Computed values

Task: estimate the PBEsol+D3(BJ) result for the trigonal AlBN2 (11-20) surface (No. 156) (film thickness 5.7 Å).
Answer: electron affinity 2.79 eV

Q: What does r2SCAN give for the neutral Cl vacancy (3-fold site) in orthorhombic BaCl2 (supercell size: 24 atoms)?
A: The net spin moment of the cell is 1.003 μB and the largest spin moment on one atom is 0.020 μB.